{"formula": "Zr6GeSb2", "sg": "P-62m", "case": "ordered P-62m structure with 42% unlike-atom pairs", "xc": "HSE06", "remark": "doubtful: it includes the strain energy of another functional's geometry", "energy relative to the P-62m order with 50% unlike pairs [meV/atom]": 81.22}
{"formula": "Hf6SnBi2", "sg": "P-62m", "case": "ordered P-62m structure with 42% unlike-atom pairs", "xc": "PET-MAD-S 1.6 (machine-learned potential)", "remark": "doubtful: a label or description may not fit the structure that was computed", "energy relative to the P-62m order with 50% unlike pairs [meV/atom]": 25.88}